First-principles data

According to PET-OMat-S (machine-learned potential), As_{Te} (site 2 of 2) in trigonal W2SSeTe2 [P3m1, no. 156] (sublattice concentration 1/8) (remark: doubtful: it includes the strain energy of another functional's geometry) has a substitution energy of 0.20 eV.
At the PET-OMAD-S (machine-learned potential) level, B on the C site (BC) in ZrTaC$_{2}$ [R$\bar{3}$m] (1 in every 14 substituted) shows a substitution energy of 0.62 eV.
According to MACE-MPA-0 (machine-learned potential), N on the O site (NO) in Zr$_{3}$O [R$\bar{3}$c] (1 in every 8 substituted) has a substitution energy of 2.17 eV.
According to GGA-PBE, As on the S site (AsS) in corderoite (Hg$_{3}$S$_{2}$Cl$_{2}$) (1 in every 8 substituted) has a substitution energy of 1.21 eV.
According to r2SCAN+D3(BJ), Ge on the Al site (GeAl) (site 4 of 4) in Al$_{4}$Se$_{3}$S [P3m1] (1 in every 16 substituted) has a substitution energy of 1.99 eV.
According to PET-MAD-S 1.6 (machine-learned potential), Hf substituting for Nb (site 2 of 2) in ZrNb3C4 [R-3m] (1 in 12) has a substitution energy of -0.96 eV.
At the GGA-PBE level, Ag on the Mg site (AgMg) in MgSnSSe [R3m] (1 in every 7 substituted) (remark: doubtful: it includes the strain energy of another functional's geometry) shows a substitution energy of 2.39 eV.
According to GGA-PBEsol, B on the C site (BC) in TaNbC [P3m1] (1 in every 9 substituted) has a substitution energy of 0.74 eV.
At the GGA-PBEsol level, In on the Si site (InSi) (site 1 of 5) in W$_{4}$GeSi$_{7}$ [Amm2] (1 in every 21 substituted) shows a substitution energy of 2.31 eV.
According to MACE-MPA-0 (machine-learned potential), Nb substituting for V in A15 V3Si [Pm-3n] (1 in 24) has a substitution energy of 0.39 eV.
At the GGA-PBE level, Al on the Si site (AlSi) in CoNi$_{3}$Si$_{8}$ [Pm$\bar{3}$m] (1 in every 16 substituted) shows a substitution energy of -0.54 eV.
At the PBEsol+D3 level, Si on the As site (SiAs) in In$_{5}$GaN$_{4}$As$_{2}$ [P31m] (1 in every 6 substituted) (remark: doubtful: it includes the strain energy of another functional's geometry) shows a substitution energy of 1.59 eV.
According to GGA-PBEsol, In on the Ge site (InGe) (site 1 of 2) in Ge$_{2}$STe [Cm] (1 in every 18 substituted) (remark: doubtful) has a substitution energy of -0.18 eV.
According to SCAN, Pb on the Sb site (PbSb) in Ti$_{3}$Sb [Pm$\bar{3}$n] (1 in every 8 substituted) (remark: doubtful: it includes the strain energy of another functional's geometry) has a substitution energy of 0.86 eV.
According to rVV10, Au on the Ge site (AuGe) in GeBi$_{2}$Te$_{4}$ [R3m] (1 in every 4 substituted) has a substitution energy of 0.63 eV.
According to rev-vdW-DF2, S on the Se site (SSe) (next to 6 Sb) in GeSb$_{2}$Se$_{4}$ [R3m] (1 in every 16 substituted) (remark: doubtful) has a substitution energy of -0.16 eV.
According to r2SCAN+rVV10, Ni on the Pt site (NiPt) in Pt$_{2}$Ga$_{3}$ [P$\bar{3}$m1] (1 in every 12 substituted) has a substitution energy of 0.68 eV.
At the GGA-PBE level, Zn substituting for Al (site 1 of 6) in Ta2NbWAl12 [Pmmm] (1 in 24) (remark: doubtful: it includes the strain energy of another functional's geometry) shows a substitution energy of -0.26 eV.
At the DFT-LDA level, Pb on the Ge site (PbGe) in GeSi$_{3}$C$_{3}$Sn [P3m1] (1 in every 4 substituted) (remark: doubtful) shows a substitution energy of 1.31 eV.
According to r2SCAN+D3(BJ)-ATM, Ga substituting for Si in GeSi2C2Sn [Cm] (1 in 10) has a substitution energy of 0.36 eV.
According to GGA-PBE, Sb at a substitutional site (SbSe) in trigonal Se (1 in every 27 substituted) (remark: doubtful) has a substitution energy of -0.22 eV.
According to DFT-LDA, Te on the I site (TeI) (3-fold site) in Cr$_{5}$P$_{4}$I$_{4}$ [P3m1] (1 in every 8 substituted) (remark: doubtful: it includes the strain energy of another functional's geometry) has a substitution energy of 0.81 eV.
At the GGA-PBE level, N on the O site (NO) (next to 2 P) in ZrP$_{2}$O$_{7}$ [Pa$\bar{3}$] (1 in every 28 substituted) shows a substitution energy of 4.56 eV.
At the DFT-LDA level, P on the S site (PS) in 3R-Nb$_{2}$CS$_{2}$ (1 in every 14 substituted) (remark: doubtful: it includes the strain energy of another functional's geometry) shows a substitution energy of 1.67 eV.